DFT results

HSE06 gives monoclinic PbRhH₂F₈ (space group No. 12) a calculated bandgap energy of 1.9 eV.

r2SCAN predicts that tetragonal Ba₂PdAl₄Si₃ (space group No. 115) has a number of electrons in occupied 5p states per Ba atom of 5.9, a centroid of the occupied Ba 5p PDOS (E_F = 0) of -13.67 eV, a number of electrons in occupied 4d states per Pd atom of 9.4, a centroid of the occupied Pd 4d PDOS (E_F = 0) of -3.40 eV, a number of electrons in occupied 3p states per Al atom of 2.2 and a centroid of the occupied Al 3p PDOS (E_F = 0) of -3.98 eV.

r²SCAN+rVV10 predicts that Ba2Cd2O2TeSe (space group P3m1) has an energy above the ground-state hull of 4 meV per atom, an atomization energy per atom of 4.07 eV per atom, a calculated density of 5.81 g/cm^3 and a formation enthalpy with spin-orbit coupling of -1.819 eV per atom.

r2SCAN predicts that cubic Mo₃As₇ (space group No. 229) has an ε′(633 nm) of 24 and an ε_2 at 633 nm of 13.

r²SCAN + SOC predicts that orthorhombic KHg₂AlS₄ (space group No. 23) has an energy separation of the spin-split valence bands of 17 meV, a coefficient α of the SOC-induced valence-band spin splitting of 0.14 eV Å, an energy separation of the spin-split conduction bands of 0.00 meV and a spin-splitting parameter α of the conduction band of 0.09 eV Å.

r2SCAN predicts that orthorhombic Sr₃Ir₂Zn₃ (space group No. 63) has a reflectance (λ = 450 nm) of 53 %, a reflectance (λ = 550 nm) of 53 %, a reflectance (λ = 633 nm) of 52 % and a reflectance (λ = 650 nm) of 52 %.

r2SCAN gives HfZrZn2Ga2 (space group P-3m1) an ε′(633 nm) of 4.2 and an ε_2 at 633 nm of 21.

r2SCAN predicts that orthorhombic YZrSi₂ (space group No. 38) has a modulus of elasticity in shear of 77.7 GPa, an elastic modulus (E) of 191 GPa, a transverse contraction ratio of 0.23, a calculated density of 5.02 g/cm^3, a bulk modulus −V(∂P/∂V) of 116 GPa and a Ranganathan–Ostoja-Starzewski anisotropy index of 0.57.

r2SCAN gives orthorhombic CaPtAgAl₅ (space group No. 44) a first-neighbor distance r(Pt–Al) of 2.43 Å, a first-neighbor distance r(Ag–Al) of 2.50 Å and a first-neighbor distance r(Ca–Ag) of 3.18 Å.

r²SCAN + SOC gives triclinic Li₆Pb₂O₇ (space group No. 2) an energy separation of the spin-split valence bands of 0.00 meV, a coefficient α of the SOC-induced valence-band spin splitting of 0.00 eV Å, an energy separation of the spin-split conduction bands of 0.00 meV and a spin-splitting parameter α of the conduction band of 0.00 eV Å.

r²SCAN+rVV10 gives triclinic C₂₈H₂₀Cl₆N₄ (space group No. 2) a hole mass along the a-axis of 0.44 m₀.

r2SCAN predicts that monoclinic Ca₃Ag₃Zn (space group No. 12) has an average volume of calcium atoms by Bader partitioning of 16.1 Å^3, an average volume of silver atoms by Bader partitioning of 34.7 Å^3 and an average volume of zinc atoms by Bader partitioning of 22.3 Å^3.

r2SCAN gives La2Zn3InGa4 (space group P-4m2) a La 5d partial density of states at the Fermi level per eV per La atom of 0.42, a La 4f partial density of states at the Fermi level per eV per La atom of 0.10, a Zn 3d partial density of states at the Fermi level per eV per Zn atom of 0.012, an In 5s partial density of states at the Fermi level per eV per In atom of 0.025, an In 5p partial density of states at the Fermi level per eV per In atom of 0.13 and a Ga 4s partial density of states at the Fermi level per eV per Ga atom of 0.048.

r2SCAN gives La2RuB10 (space group Pbam) a worst-axis resistivity scaling figure of merit ρ_0 × λ of 58.6 ×10⁻¹⁶ Ω m².

r2SCAN predicts that monoclinic HfNbAu₆ (space group No. 12) has a DOS at E_F of 0.52 per eV per atom.

r²SCAN+U gives monoclinic Fe₅O₃F₇ (space group No. 5) a spontaneous magnetization of 0.20 T.